Calculated properties

Formula	Space group	Case	Method	Remark	Result
CeZr11O24	No. 8	-	DFT (r2SCAN)	-	formation energy -3.7 eV/atom
Cu7Ge	No. 187	-	DFT (r2SCAN)	-	shear modulus 50 GPa; elastic modulus (E) 135 GPa
Sc3Ag4Al4	No. 71	(001) facet	DFT-LDA	-	surface energy σ 1.6 J m-2
CaPrCrO4	No. 36	(010) facet	HSE06, as a correction to r2SCAN+rVV10	4f levels left out	HSE06 ionisation potential (IP) 4.11 eV; electron affinity (EA) from the HSE06 hybrid functional -0.02 eV